Computed values

Crystal	Space group	Case	Functional	Remark	Result
tetragonal CoW2	#140	-	SCAN+rVV10	-	average DOS within approximately ±0.2 eV of the Fermi level 0.801 states/eV per atom
monoclinic W2Nb2S5Se3	#8	neutral Se-site vacancy (V_Se) (site 3 of 3), 24-atom cell	rev-vdW-DF2	-	average DOS within approximately ±0.4 eV of the Fermi level 0.460 states/eV per atom
trigonal Si5C3 (11-20) surface	#156	4.8 Å film	HSE06	doubtful	calculated band-gap energy 0.20 eV
rock-salt MgSe	Fm-3m	Si substituting for Se, 1 in 27	r2SCAN	-	unit-cell parameter a 5.479 Å; doped-site bond distance d_avg, averaged over the 6 nearest neighbours 2.769 Å; atomic volume change ΔΩ/Ω0 0.343 %
orthorhombic Al3Pd5	#55	Al-site Ni (Ni_Al) (8-fold site), 1 in 12	HSE06	-	substitution energy 2.02 eV
orthorhombic Pd2Se3	#63	isolated sheet, 3 layers	revTPSS	-	electron affinity 4.45 eV
monoclinic HfCrCN	#8	Cr-site Mn (Mn_Cr), 1 in 8	PBEsol+DMFT	-	largest persistent d-electron local moment in the paramagnet 2.955 μB; maximum short-time (τ = 0) d-shell moment 3.245 μB
bcc columbium	-	substitutional Ru dopant (Ru_Nb), 1 in 32	MACE-MPA-0 (machine-learned potential)	-	substitution energy -1.13 eV
tetragonal PtV7 (1 0 0) surface	#139	10.5 Å film	r2SCAN	-	average DOS within approximately ±0.2 eV of the Fermi level 0.931 states/eV per atom
triclinic CaGe2O5	-	O-site Se (Se_O) (site 3 of 5), 5% Se	PBEsol	-	calculated largest eigenvalue gap in the neighborhood of the Fermi level 2.135 eV; calculated occupied-unoccupied gap 2.135 eV
tetragonal molybdenum iron boride	#127	B-site Al (Al_B), 1 in 12	HSE06	doubtful: it includes the strain energy of another functional's geometry	substitution energy 2.55 eV
tetragonal SnSi4CGe4	#119	C-site B (B_C), 1 in 5	r2SCAN+SOC	-	substitution energy -1.28 eV
orthorhombic ordered W0.75Mo0.25Ru3	#25	neutral W-on-Ru antisite (W_Ru) (site 2 of 8), 32-atom cell, from the pure elements	r2SCAN	-	ΔEf 0.56 eV
rhombohedral TiNb2Hf2C5	#160	neutral Hf-site vacancy (V_Hf) (site 2 of 2), 40-atom cell	rev-vdW-DF2	-	average DOS within approximately ±0.4 eV of the Fermi level 0.248 states/eV per atom
orthorhombic CrThS3 (0 0 1) surface	#62	5.8 Å film	HSE06	not the ground state	ionization energy 5.46 eV
orthorhombic Zr3B4 (1 0 0) surface	#71	8.0 Å film	r2SCAN+rVV10	-	E_vac − EF 3.48 eV
VGeO4	I41md	-	r2SCAN	-	calculated band-gap energy 0.84 eV
rhombohedral ordered In0.875Al0.125As	#160	neutral In-site vacancy (V_In) (site 5 of 7), 48-atom cell	r2SCAN+D3(BJ)-ATM	-	calculated occupied-unoccupied gap 0.000 eV
beta-gallium monosulfide	#194	S-site vanadium, 1 in 16	MS-PBEl	doubtful: the moment doesn't fit the electron count, so bands are partly filled on this k-mesh	net spin magnetization integrated over the cell 3.881 μB; largest on-site spin moment 2.891 μB
IrRh2CoAl4	R-3m	(10-10) surface, 3.6 Å film	r2SCAN+rVV10	-	net spin moment 0.21 μ_B/atom
orthorhombic AlGaCuHf	#47	Ga-site Zn (Zn_Ga), 1 in 8	rev-vdW-DF2	-	average DOS within approximately ±0.4 eV of the Fermi level 0.381 states/eV per atom
MnCo2Sn	Fm-3m	Ga substituting for Co, 25% Ga	r2SCAN	-	average DOS within approximately ±0.4 eV of the Fermi level 0.314 states/eV per atom; spin polarisation of the electronic states near the Fermi level -3.46 %; net spin magnetization integrated over the cell 11.36 μB; largest on-site spin moment 3.696 μB
tetragonal Pd8Ti (0 0 1) surface	#139	7.7 Å film	HSE06	-	average DOS within approximately ±0.2 eV of the Fermi level 0.393 states/eV per atom
cubic Pd4PtZr	#216	-	TM	-	volume 16.0 Å³/atom
Ti5Ge3	Fmmm	neutral Ti vacancy (11-fold site), 32-atom cell, Ti-rich	r2SCAN	-	ΔEf 2.58 eV
orthorhombic PtCa2O4	#65	neutral O-site vacancy (V_O) (4-fold site), 28-atom cell	HSE06	-	calculated occupied-unoccupied gap 1.855 eV
Hg6SSe5	P1	I substituting for Se (site 5 of 5), 1 in 10	r2SCAN	-	unit-cell parameter a 4.389 Å; cell parameter along the b axis 7.615 Å; lattice parameter c 11.62 Å; doped-site bond distance d_avg, averaged over the 4 nearest neighbours 3.102 Å; atomic volume change ΔΩ/Ω0 3.482 %
rhombohedral Al2InN3	#146	neutral Al-site vacancy (V_Al) (site 2 of 2), 24-atom cell	r2SCAN	-	calculated largest eigenvalue gap in the neighborhood of the Fermi level 0.783 eV; calculated occupied-unoccupied gap 0.269 eV
Bi3AsS3	P21/m	Ge substituting for As, 1 in 4	LDA	doubtful: it includes the strain energy of another functional's geometry	substitution energy 0.97 eV
triclinic Sc3S4	#2	S-site P (P_S) (4-fold site), 1 in 16	r2SCAN	-	unit-cell parameter a 3.691 Å; cell parameter along the b axis 6.385 Å; lattice parameter c 6.429 Å; doped-site bond distance d_avg, averaged over the 4 nearest neighbours 2.537 Å; atomic volume change ΔΩ/Ω0 0.778 %
tetragonal Ni2ZrSi2	#139	-	PBEsol	-	average DOS within approximately ±0.4 eV of the Fermi level 0.607 states/eV per atom
tetragonal Ge13C	#119	-	r2SCAN	-	average DOS within approximately ±0.4 eV of the Fermi level 0.072 states/eV per atom